First-principles data

crystal; space group; case; theory; result
Ti-In-Al compound Ti2InAl; P4/mmm, tetragonal; (100) in-plane biaxial strain of -0.8%; DFT (LDA); volume 16.4 Å³ per atom
Al4V3C6 (aluminum vanadium carbide); R-3m, rhombohedral; -; DFT (r2SCAN); formation energy -0.27 eV per atom